Within HSE06, Vac_V[0] in UV2O6 (P-31m) (27-atom cell) is found to have a net spin moment of the cell of 7 μB and a largest spin moment on one atom of 1.288 μB.
Within r²SCAN, V_O[0] in La4Cu2O (I4/mmm) (35-atom cell) is found to have a density of states within about 0.4 eV of the Fermi level of 0.853 states/eV per atom.
Au_As in luzonite Cu3AsS4 (1 in 4) was studied in r²SCAN, where its substitution energy equals 1.07 eV.
Hf_Al[0] in Hf4AlGe7 (C2) (48-atom cell, from the pure elements) was studied in r²SCAN, where its defect formation energy equals 1.43 eV.
Ge_Si (3-fold site) in CeCoSi2 (Cmcm) (1 in 16) was studied in PBEsol, where its substitution energy equals 0.14 eV.
Within r²SCAN, a (1 0 0) slab of ZnVO3 (Pnma) (10.2 Å film) is found to have a mean distance to the nearest neighbour of 1.854 Å, a distance between the film's outermost nuclei of 9.800 Å and a shortest distance between two atoms of 1.707 Å.
V3S4 (P63/m) was studied in HSE06, where its density of states within about 0.4 eV of the Fermi level equals 0.248 states/eV per atom.
A neutral S vacancy (site 5 of 7) in Cd8S7Se (P3m1) (48-atom cell) was studied in r²SCAN, where its mean outward shift of the defect site's first shell of neighbours equals -0.419 Å and its largest shift of a host atom equals 0.722 Å.
The (010) surface of CoCu3 (C2/m) (4.9 Å film) was studied in PBEsol, where its net moment equals 0.40 μB per atom.
Within r²SCAN, a (0 1 0) slab of Sc2Se3 (Fddd) (5.4 Å film) is found to have an electron affinity of 4.04 eV.
Hg_In (4-fold site) in In3AlSe6 (Cm) (1 in 12) was studied in r²SCAN+rVV10 (remark: doubtful: it includes the strain energy of another functional's geometry), where its substitution energy equals 2.05 eV.
HfZn3Ga3 (R-3m) was studied in PBEsol, where its volume equals 17.4 Å³ per atom.
Cs3KH4S2Se2 (P1) was studied in HSE06, where its onset of strong absorption (10 per μm) equals 4.707 eV, its reflectance at 589 nm equals 7.410 %, its refractive index at 589 nm equals 1.748, its extinction coefficient at 589 nm equals 0.000, its refractive index at 193 nm equals 1.875 and its extinction coefficient at 193 nm equals 0.487.
Within r²SCAN, a slab model of the (11-20) surface of NbRuCo (about 8 Å thick, with Cu for the outermost Co) is found to have a density of states within about 0.2 eV of the Fermi level of 0.811 states/eV per atom.
Sn_Mo in 2H-MoSe2 (1 in 8) was studied in MS0, where its net spin moment of the cell equals 2 μB and its largest spin moment on one atom equals 0.486 μB.
Within r²SCAN, a (1 0 0) slab of Mg2Au2Ag3 (C2/m) (13.2 Å film) is found to have a work function of 3.65 eV.